DFT results

Mg2ZnP2 (space group P3m1) / HSEsol / volume 18.0 Å³/atom
NiVO(PO4) (space group No. 15) / PBE+U / energy of formation -2.26 eV/atom
Na3BrCl2 (space group No. 164) / HSE06 / calculated least direct gap 5.47 eV / density 2.54 g/cm³ / energy above competing phases 5 meV/atom
NaMn4O8 (space group No. 12) / r2SCAN+U / energy of formation -1.90 eV/atom
La2Lu2Ni3O9 (space group No. 12) / r2SCAN / energy of formation -2.68 eV/atom
BeAlAsTe (space group No. 31) / r2SCAN+rVV10 / net moment 0.00 μB/atom
BiAl4Se5 (space group P1) / r2SCAN+rVV10 / volume 26.0 Å³/atom
CuGa3As2Te2 (space group No. 115) / r2SCAN / electronic permittivity by r2SCAN 12.28
Th2Ir5B4 (space group No. 69) / r2SCAN / density 15.46 g/cm³ / energy above competing phases 23 meV/atom / cohesive energy 7.33 eV/atom / states at Fermi level 0.26 per eV per atom
CdPtCl6 (space group R3) / r2SCAN+rVV10 / net moment 0.00 μB/atom
Tm2TeO6 (space group No. 150) / r2SCAN+rVV10 / shear modulus 55 GPa / Young's modulus 147 GPa
BaBiRuO5 (space group No. 15) / r2SCAN / volume 14.7 Å³/atom